Calculated properties

VRu7 (space group Fm-3m, No. 225) / PBEsol+DMFT / largest paramagnetic-state d-shell local moment at long times: 0.143 μB / largest instantaneous d-electron local moment: 1.837 μB / quasiparticle mass enhancement: 1.220
Ta3Fe2Cu (space group P4/mmm, No. 123) / PBEsol+DMFT / largest paramagnetic-state d-shell local moment at long times: 0.827 μB / largest instantaneous d-electron local moment: 1.851 μB / quasiparticle mass enhancement: 1.979
NiAu3In (space group I4mm, No. 107), external pressure of 10 GPa / PBEsol+DMFT / largest paramagnetic-state d-shell local moment at long times: 0.244 μB / largest instantaneous d-electron local moment: 0.990 μB / quasiparticle mass enhancement: 1.598
Mn3VRh4 (space group Im-3m) / PBEsol+DMFT / largest paramagnetic-state d-shell local moment at long times: 3.798 μB / largest instantaneous d-electron local moment: 3.922 μB
Y2CoNi4Si3 (space group P-4m2, No. 115), keeping the Y2CoNi4Ge3 lattice / PBEsol+DMFT / largest paramagnetic-state d-shell local moment at long times: 1.220 μB / largest instantaneous d-electron local moment: 1.714 μB / quasiparticle mass enhancement: 2.552
MnCo4Al5 (space group P4/mmm, No. 123), [100] axis strained uniaxially by -0.75% / PBEsol+DMFT / largest paramagnetic-state d-shell local moment at long times: 1.977 μB / largest instantaneous d-electron local moment: 2.580 μB
MnB4 (manganese tetraboride) (space group Pnnm, No. 58) / PBEsol+DMFT / largest paramagnetic-state d-shell local moment at long times: 0.435 μB / largest instantaneous d-electron local moment: 1.790 μB / quasiparticle mass enhancement: 1.853
Mo2As2P (space group Amm2, No. 38) / PBEsol+DMFT / largest paramagnetic-state d-shell local moment at long times: 0.079 μB / largest instantaneous d-electron local moment: 1.740 μB / quasiparticle mass enhancement: 1.086
MoS2 (molybdenum disulphide) (space group P-6m2, No. 187), +1.5% isotropic strain within the (0001) plane / PBEsol+DMFT / largest paramagnetic-state d-shell local moment at long times: 0.047 μB / largest instantaneous d-electron local moment: 1.725 μB
V2B (space group I4/mcm, No. 140) / PBEsol+DMFT / largest paramagnetic-state d-shell local moment at long times: 0.111 μB / largest instantaneous d-electron local moment: 1.812 μB / quasiparticle mass enhancement: 1.214
PtNi6Au (space group P4/mmm), -1.5% biaxial strain in the (001) plane / PBEsol+DMFT / largest paramagnetic-state d-shell local moment at long times: 0.362 μB / largest instantaneous d-electron local moment: 1.046 μB / quasiparticle mass enhancement: 2.184
MnCoGe (space group Pnma, No. 62) / PBEsol+DMFT / largest paramagnetic-state d-shell local moment at long times: 3.261 μB / largest instantaneous d-electron local moment: 3.471 μB